Calculations on chlorine incorporated on the bromine sublattice (ClBr) in Ba3InSe4Br (Fmmm) (1 in every 4 substituted) with DFT-PBEsol yield a substitution energy of -0.34 eV.